Formula & Symmetry & Case & Functional & Remark & net magnetic moment μ [μ_B/atom] \\
\hline
Co3Pt & I4/mmm & under uniaxial strain of -4.5% in the [001] direction, other dimensions fixed & BEEF-vdW & - & 1.36 \\
NbMnAl & P6_3/mmc & magnetic ordering: ferromagnetic & rev-vdW-DF2 & - & 0.65 \\
SnIrF6 & R-3 & in the PbIrF6 lattice & DFT (LDA) & - & 0.02 \\
inverse Heusler Mn2CoSi & F-43m & - & optB88-vdW & - & 0.75 \\
CrFe3 & R-3m & - & BLYP & doubtful & 1.47 \\
HfFe4Al8 & I4/mmm & under 5 GPa & DFT-HSE06 & - & 0.58 \\
CePd2Zn3 & P6/mmm & - & MS1 & - & 0.21 \\
Cu2Nb2O7 & C2/m & - & DFT-r2SCAN & - & 0.18 \\